Computed values

We ran GFN1-xTB (tight binding) on ordered Ga0.25Al0.75P0.5As0.5 (Amm2) (under biaxial strain of -0.8% in the (010) plane) and found that its volume is 21.6 Å3/atom.